Calculations on the surface step Ni(CH2CHCH2)2(ads) → Ni(CH2CHCH2)(ads) + CH2CHCH2(ads) on Al/Ni-terminated NiAl(110) with a preadsorbed CH3 coverage of 6.4 nm⁻² (slab cell with a surface area of 0.94 nm²) with optB88-vdW//rev-vdW-DF2 (remark: the same calculation in rev-vdW-DF2 missed its lab check on clean surfaces' barriers; the barrier may be far too high, as the path may not begin at the reactant's lowest pose; the layer rearranges into a higher form than its reference, and a lower one may exist; it binds differently on the clean surface) yield an ETS(covered) − ETS(clean), both relative to the gas phase of 1.41 eV. Calculations on *Mo(CH2CHCH2)4 → *Mo(CH2CHCH2)3(CH2CHCH) + *H on Mo(110) predosed with hydrogen to 11.4 atoms nm⁻² (slab cell with a surface area of 1.75 nm²) with optB88-vdW//rev-vdW-DF2 (remark: the same calculation in rev-vdW-DF2 missed its lab check on clean surfaces' barriers; it binds differently on the clean surface) yield an ETS(covered) − ETS(clean), both relative to the gas phase of 0.59 eV. Calculations on the reaction Si2H6* → SiH3SiH2* + H* on Ru/Si-terminated CsCl-type RuSi(110) precovered with 6.2 CO per nm² (0.97 nm² cell) with rev-vdW-DF2 (remark: this method missed its lab check on clean surfaces' barriers; the saddle has no imaginary mode on a rigid slab; it binds differently on the clean surface) yield an ETS(covered) − ETS(clean), both relative to the gas phase of 1.80 eV. Calculations on the surface reaction (CH3)2NNH2(ads) → N(CH3)2(ads) + NH2(ads) on NH-covered Ru(0001) (9.8 NH per nm²) (slab cell with a surface area of 1.02 nm²) with rev-vdW-DF2 (remark: this method missed its lab check on clean surfaces' barriers; the layer rearranges into a higher form than its reference, and a lower one may exist; it binds differently on the clean surface) yield an ETS(covered) − ETS(clean), both relative to the gas phase of 1.53 eV. Calculations on the reaction ScCp2Cl* → ScCpCl* + (Cp)* on Al/Sc-terminated Al3Sc(111) precovered with 3.4 CH3CH(CH2)CH3 per nm² (slab cell with a surface area of 2.03 nm²) with RPBE//rev-vdW-DF2 (remark: DFT didn't follow the whole path; it binds differently on the clean surface; the clean surface's value is doubtful) yield an ETS(covered) − ETS(clean), both relative to the gas phase of 5.30 eV. Calculations on the reaction Rh(MeCp)(chd)* → Rh(cyclo[C(CH2)CHCHCHCH])(chd)* + H* on Rh(111) precovered with 5.7 NH per nm² (1.57 nm² cell, chd: 1,3-cyclohexadiene) with optB88-vdW//rev-vdW-DF2 (remark: the same calculation in rev-vdW-DF2 missed its lab check on clean surfaces' barriers; the barrier may be far too high, as the path may not begin at the reactant's lowest pose; it binds differently on the clean surface) yield an ETS(covered) − ETS(clean), both relative to the gas phase of 1.18 eV. Calculations on the surface step Ir(acac)3* → Ir(CH3C(O)CC(CH3)O)(acac)2* + H* on a slab of Ir(211) carrying 4.4 preadsorbed Al atoms per nm² (1.82 nm² cell, acac: acetylacetonate) with rev-vdW-DF2 (remark: this method missed its lab check on clean surfaces' barriers; the clean surface was searched harder than the layer) yield an ETS(covered) − ETS(clean), both relative to the gas phase of -0.07 eV. Calculations on the reaction Nb(Cp)* → Nb(cyclo[CCHCHCHCH])* + H* on Si-terminated NbSi2(10-12) precovered with 15.6 Si per nm² (1.53 nm² cell) with r2SCAN+rVV10//rev-vdW-DF2 (remark: the same calculation in rev-vdW-DF2 missed its lab check on clean surfaces' barriers; the layer has a lower arrangement that the search missed; the saddle has no imaginary mode on a rigid slab; the surface itself rearranges; counts from the reactant's rearranged layer; the layer is metastable; the barrier may be too low, as DFT didn't follow the whole path; the saddle is mainly another motion than the bond's breaking) yield an ETS(covered) − ETS(clean), both relative to the gas phase of 0.32 eV. Calculations on the reaction Si2Cl6* → 2 SiCl3* on Ni-terminated δ-Ni2Si(100) (axes b < a < c) precovered with 13.4 Si per nm² (slab cell with a surface area of 1.05 nm²) with RPBE//rev-vdW-DF2 (remark: a lower path, on which other bonds change too, may exist; only an estimate, as no saddle converged; it binds differently on the clean surface; the clean surface's value is doubtful) yield an ETS(covered) − ETS(clean), both relative to the gas phase of 1.08 eV. Calculations on the reaction SiH3Cl* → SiH3* + Cl* on Ni/Si-terminated NiSi(111) precovered with 0.6 iPr-dad per nm² (1.54 nm² cell, iPr-dad: 1,4-diisopropyl-1,4-diazabutadiene) with r2SCAN+rVV10//rev-vdW-DF2 (remark: the same calculation in rev-vdW-DF2 missed its lab check on clean surfaces' barriers; the clean surface was searched harder than the layer; the saddle is mainly another motion than the bond's breaking; the clean surface's cell may differ in width; further bonds break past the saddle) yield an ETS(covered) − ETS(clean), both relative to the gas phase of -0.35 eV. With r2SCAN+rVV10//rev-vdW-DF2, we obtain for H transfer to the surface (SiH3Cl* → SiH2Cl* + H*) on the Si-terminated (112) slab of tetragonal WSi2 with a preadsorbed W layer of 18.5 atoms nm⁻² (slab cell with a surface area of 1.24 nm²) (remark: the same calculation in rev-vdW-DF2 missed its lab check on clean surfaces' barriers; the surface itself rearranges; the layer rearranges into a higher form than its reference, and a lower one may exist; the layer is metastable; only an estimate, as no saddle converged; a reactant or product has no intact minimum; the clean surface's value is doubtful; it binds differently on the clean surface) an ETS(covered) − ETS(clean), both relative to the gas phase of -2.86 eV.